First-principles data

- Tl2Ga2SeTe3 in Pmm2, at 4.5 GPa: SCAN density of states within about 0.2 eV of the Fermi level 0.283 states/eV per atom
- TiAl in No. 129, -1.5% [100] uniaxial strain: vdW-DF-cx density of states within about 0.2 eV of the Fermi level 0.917 states/eV per atom, mean Fermi velocity 2.708 10⁵ m/s, energy relative to the unstrained cell 1.727 meV/atom, uniaxial stress, positive in tension -2.504 GPa
- rock-salt LaSb: revPBE (remark: doubtful) density of states within about 0.2 eV of the Fermi level 0.126 states/eV per atom
- PtNiCu6 in No. 123, +4.5% (001) biaxial strain: rSCAN density of states within about 0.2 eV of the Fermi level 0.435 states/eV per atom
- Mn3Ni3AsP2 in No. 174: DFT-LDA (remark: not the ground state) density of states within about 0.2 eV of the Fermi level 0.758 states/eV per atom, spin polarisation near the Fermi level -28.56 %, largest spin moment on one atom 2.828 μB
- Ni2GaAs in No. 26, strained +4.5% in shear between [010] and [001]: GGA-PBE density of states within about 0.2 eV of the Fermi level 0.378 states/eV per atom, energy relative to the unstrained cell 7.907 meV/atom, shear stress 4.075 GPa
- CsInMoS4 in No. 216, same cell size and shape as CsLiMoS4: GGA-PBE density of states within about 0.2 eV of the Fermi level 0.760 states/eV per atom
- TiV2Si6 in No. 21: GGA-PBEsol density of states within about 0.2 eV of the Fermi level 0.334 states/eV per atom